First-principles data

| Crystal | Space group | Functional | Bulk modulus B$_0$ [GPa] |
|---|---|---|---|
| SrTa2Nb2O6 | P4/mmm | r²SCAN | 218 |